Computed values

At the DFT-r2SCAN level, orthorhombic NiO2Sb (C222_1, orthorhombic) (+3% strain along [100], no Poisson relaxation) shows a ⟨dNN⟩ of 2.019 Å, a minimum first-shell coordination distance d_min of O of 2.017 Å and a maximum distance from O to its first-shell neighbors of 2.309 Å.